Calculated properties

formula & space group & case & theory & remark & calculated E$_{g}$ [eV] & measured \\
\hline
NaGeP & P6$_{3}$mc, no. 186 & - & BEEF-vdW & - & 0.7 & - \\
IrNi & Pmmn, no. 59 & - & DFT (LDA) & - & 0.0 & - \\
Sc2SbS & Pnma & (001) surface, 13.1 Å film & SCAN+rVV10 & - & 0.0 & - \\
CaY$_{2}$Se$_{4}$ & Imma, no. 74 & (110)-oriented surface, 5.8-Å-thick slab & HSEsol+SOC & - & 2.9 & - \\
Li$_{2}$Hf$_{3}$ZrN$_{6}$ & Cm, no. 8 & - & GW (G0W0@PBEsol) & - & 2.6 & - \\
LaAuSn & P6$_{3}$mc, no. 186 & - & DFT (r2SCAN) & - & 0.0 & - \\
Rb$_{2}$NaMnO$_{4}$ & P2$_{1}$/m, no. 11 & - & HSEsol & - & 3.6 & - \\
MgTa$_{2}$Se$_{2}$S$_{2}$ & Pnnm, no. 58 & - & SOGGA & - & 0.3 & - \\
Y3GaSe2 & Immm & (010) surface, 5.7 Å film & hybrid DFT (HSE06) & - & 0.0 & - \\
In2Ga2Al2N3AsP2 & P1 & - & hybrid DFT (HSE06) & - & 0.0 & - \\
SrCoGe2O6 & C2/c & - & DFT (r2SCAN) & - & 1.6 & - \\
ZnSbI & P2$_{1}$/m, no. 11 & - & PBE0 & - & 1.7 & - \\
Pt$_{12}$SnPb$_{3}$ & Im$\bar{3}$m, no. 229 & - & hybrid DFT (HSE06) & - & 0.0 & - \\
IrRh$_{4}$ & - & (110) slab, roughly 8 Å in thickness, a {210} face of the cubic parent, outermost rhodium substituted with platinum & DFT-PBEsol & - & 0.0 & - \\
Mn$_2$YGe$_2$ & I4/mmm & - & PBEsol+DMFT & - & 0.0 & - \\
H2CoO2 & P-3m1 & sheet, 2 layers & DFT (r2SCAN) & - & 0.0 & - \\
CaAgBi & Cmc21 & - & DFT (r2SCAN) & doubtful: the gap is so narrow that the bands may be crossed or inverted & 0.1 & - \\
SnInSbTe4 & R3m & sheet, 1 layer & HSEsol & - & 0.6 & - \\
LiRhSe$_{2}$ & P$\bar{3}$m1, no. 164 & (10$\bar{1}$0)-oriented surface, 16.3-Å-thick slab & DFT (r2SCAN) & - & 0.2 & - \\
MgY$_{3}$N & R$\bar{3}$c, no. 167 & - & BEEF-vdW & - & 0.0 & - \\
Ca4Ag16BiSb3 & P-43m & - & hybrid DFT (HSE06) & - & 0.0 & - \\
CuCd$_{2}$GaTeS$_{3}$ & Cm, no. 8 & - & hybrid DFT (HSE06) & - & 1.7 & - \\
Ba$_{2}$P & Fd$\bar{3}$m, no. 227 & (001)-oriented surface, 6.6-Å-thick slab & PBEsol+D3(BJ)-ATM & - & 0.0 & - \\
Sr$_{6}$GeN$_{2}$ & C2/m, no. 12 & (010)-oriented surface, 10.5-Å-thick slab & DFT (r2SCAN) & - & 0.0 & - \\
NbAu2Ag & - & (110) film, about 8 Å thick, with Zn for the outermost Ag & WC & - & 0.0 & - \\
TiPd & P4/mmm, no. 123 & (110)-oriented surface, 3.9-Å-thick slab & HISS & - & 0.0 & - \\
LaPtI & P$\bar{3}$m1, no. 164 & atomically thin sheet, N = 2 layers & HSE06+D3 & - & 1.5 & - \\
NbNi2Zn3 & P4/mmm & - & r²SCAN-L & - & 0.0 & - \\
A15 Ta$_{3}$Au & - & - & hybrid DFT (HSE06) & - & 0.0 & band gap 0 eV (A15, a metal, no gap) \\
HfSe$_{2}$ & Pca2$_{1}$, no. 29 & - & sX-LDA & - & 1.1 & HfSe2 (P-3m1): band gap 1.1 eV \\
Ag2Cu7 & I4/mmm & (001) surface, 15.2 Å film & hybrid DFT (HSE06) & - & 0.0 & - \\
rhombohedral NdOF & - & (0001)-oriented surface, 6.5-Å-thick slab & HISS & - & 6.1 & - \\